r²SCAN run on NbSb2 in I4/mcm, #140 finished: modulus of the antimony nuclear quadrupole coupling e²Qq/h = 165 MHz, highest ν_NQR(Sb) = 44.5 MHz